Simulation summary

According to r2SCAN meta-GGA, Cl segregated at the Σ5 (310)[001] symmetric tilt grain boundary in fcc Ir (most stable interstitial site, one solute atom per 0.94 nm²) (remark: this method missed its lab check) has an E_seg relative to a substitutional site in bulk Ir (negative if bound) of -1.39 eV.